Computed values

Crystal	Symmetry	Case	Functional	Result
BaCu8P4	P-1	Zn substituting for Cu (11-fold site), 1 in 16	optPBE-vdW	electronic DOS in a window of about ±0.4 eV centered on the Fermi energy 0.276 states/eV per atom
Y2Au3AgGa4	#115	neutral antisite gold on the yttrium sublattice, supercell size: 30 atoms	r²SCAN	electronic DOS in a window of about ±0.4 eV centered on the Fermi energy 0.401 states/eV per atom
MoAlGe	#42	-	optB88-vdW	electronic DOS in a window of about ±0.4 eV centered on the Fermi energy 0.627 states/eV per atom
TaRhCo4	F-43m	Cu substituting for Co, 1 in 16	rVV10	electronic DOS in a window of about ±0.4 eV centered on the Fermi energy 1.332 states/eV per atom; spin polarization near the Fermi level -53.48 %; cell spin magnetic moment 20.84 μB; largest local magnetic moment (spin contribution) 1.423 μB